Computed values

PBE+D3(BJ) run on α-Si₃N₄ (remark: doubtful: it includes the strain energy of another functional's geometry) finished: ΔEf = -1.21 eV per atom; vs lab value: formation enthalpy -850.9 kJ/mol (α)
DFT (PBE) run on Mo₃SeS₂Te₃, two-dimensional crystal (remark: doubtful: it includes the strain energy of another functional's geometry) finished: enthalpy of mixing from the two-dimensional end members MoSTe and MoSeTe of the same structure type = 6.849 meV/atom
DFT (PBEsol) run on rhombohedral ScInN₂ (R3̄m, rhombohedral), neutral Vac(Sc), pure-element reservoirs, 28-atom supercell finished: E_form = 8.97 eV
DFT (PBE) run on GeBiInTe4, Zr substituting for Bi in a sheet, under +1% of biaxial strain in its plane, 1 in 4 finished: a = 4.377 Å, out-of-plane distance between the outermost atoms = 10.74 Å, average of the 6 shortest interatomic distances from the doping site = 2.952 Å, relative variation of the area per atom = 0.000 %
DFT (PBE) run on cubic Zr₃N₄ (I4̄3d, cubic), neutral Liᵢ, supercell of 28 atoms, under zirconium-rich conditions (remark: doubtful: it includes the strain energy of another functional's geometry) finished: E_form = 0.86 eV
DFT (PBE) run on monoclinic Sb₂AsNF (C2/m, monoclinic) finished: volume = 21.9 A^3/atom
PW91 run on R8 Si (R-3), (10-10) surface, 3.4 Å film, hydrogen-capped (remark: doubtful: it includes the strain energy of another functional's geometry) finished: surface formation energy with respect to the bulk and H₂ molecules = -0.103 J/m^2
DFT (PBE) run on RbTiPBr2 (P-6m2), (11-20) surface, 6.3 Å film (remark: doubtful: it includes the strain energy of another functional's geometry) finished: surface energy per unit area = 0.04 J/m^2
DFT (PBE) run on rhombohedral Ga₄P₂AsSb (R3m, rhombohedral), (112̄0) surface, d_slab = 4.1 Å finished: calculated smallest valence-to-conduction band gap at the same k-point = 1.730 eV
DFT (PBEsol) run on Zr5CN4 (C2/m) finished: minimum nearest-neighbour distance = 2.264 Å
DFT (PBEsol) run on tetragonal ScAlN₂ (I4₁/amd, tetragonal), (001) surface, d_slab = 4.2 Å finished: E_vac − E_CBM = 2.59 eV
WC run on orthorhombic SnGeSi₄O₁₂ (C222, orthorhombic) (remark: doubtful) finished: direction-averaged hole mass mh (harmonic mean) = 2.237 m0
PW91 run on theta-TaN (P-6m2), (11-20) surface, 10.2 Å film finished: vacuum work function = 4.04 eV; vs lab value: TaN (phase not stated): work function 4.3 eV (film, approximate, gate metal)
revPBE run on rhombohedral InAl₄Sb₅ (R3m, rhombohedral), (112̄0) surface, d_slab = 8.9 Å finished: calculated band gap Eg = 0.87 eV
DFT (PBE) run on trigonal PbGe₇ (P3m1, trigonal) finished: a = 4.168 Å, unit-cell parameter c = 13.86 Å
PBE+D3(BJ) run on PtS2 (P-3m1), sheet, 3 layers finished: ionization potential = 5.41 eV
r2SCAN+rVV10 run on orthorhombic Ta₃Mo₂ (Fmmm, orthorhombic), (010) surface, d_slab = 9.2 Å finished: vacuum work function = 4.88 eV
DFT (PBEsol) run on FeB-type TiSi (Pnma) finished: density of electronic states g(E) within roughly 0.4 eV on either side of the Fermi level = 0.399 states/eV per atom
rev-vdW-DF2 run on rhombohedral TiHfCN (R3m, rhombohedral), neutral Vac(C), pure-element reservoirs, 28-atom supercell (remark: doubtful: it includes the strain energy of another functional's geometry) finished: E_form = 1.66 eV
DFT (r2SCAN) run on cubic ZnPb (Pm3̄m, cubic), (110) surface, d_slab = 7.8 Å finished: density of electronic states g(E) within roughly 0.2 eV on either side of the Fermi level = 0.498 states/eV per atom
DFT (PBE) run on trigonal AlB₂P₃ (P3m1, trigonal), (112̄0) surface, d_slab = 6.8 Å finished: calculated smallest valence-to-conduction band gap at the same k-point = 0.810 eV
MACE-MPA-0 (machine-learned potential) run on NbNiAl2 (I-4m2) finished: ΔEf = -0.30 eV per atom
DFT (PBE) run on monoclinic Hf₂ZrS₅Se (Cm, monoclinic), two-dimensional crystal, 2-layer-thick film (remark: doubtful) finished: E_vac − E_CBM = 5.37 eV
DFT (PBE) run on SiO2 (P1), Ga substituting for Si (site 4 of 4), 1 in 8 finished: cell spin magnetic moment = 1 μB, largest local spin magnetic moment μ_spin = 0.182 μB
RPBE run on orthorhombic SnGeO₄ (Cmmm, orthorhombic), (100) surface, d_slab = 16.3 Å finished: calculated smallest valence-to-conduction band gap at the same k-point = 0.641 eV
DFT-LDA run on PtCuSn2 (P-3m1), (10-10) surface, 14.2 Å film finished: average nearest-neighbor distance = 2.607 Å, vertical distance between the film's topmost and bottommost nuclei = 12.77 Å, minimum nearest-neighbour distance = 2.550 Å
DFT (PBEsol) run on monoclinic MoAg (P2₁/m, monoclinic), (010) surface, d_slab = 6.1 Å finished: surface energy per unit area = 2.15 J/m^2
DFT (PBEsol) run on In4Al2B2Sb3As5 (Amm2) finished: volume = 25.3 A^3/atom
HSE06@PBE run on tetragonal LaYAl₂O₆ (P4/mmm, tetragonal) finished: calculated band gap Eg = 4.92 eV
DFT (PBEsol) run on tetragonal CoPtNi (I4mm, tetragonal), neutral Pt(Ni), periodic cell with 27 atoms finished: density of electronic states g(E) within roughly 0.4 eV on either side of the Fermi level = 1.156 states/eV per atom, spin polarization near the Fermi level = -54.49 %, cell spin magnetic moment = 24.97 μB, largest local spin magnetic moment μ_spin = 1.848 μB
MACE-MPA-0+D3(BJ) (machine-learned potential) run on WMoSSe3 (P3m1), neutral Se-on-S antisite, 24-atom cell, from the pure elements finished: E_form = 0.46 eV
DFT (r2SCAN) run on rhombohedral GeSb₂Te₄ (R3m, rhombohedral), two-dimensional crystal, 2-layer-thick film (remark: doubtful) finished: E_vac − E_CBM = 5.15 eV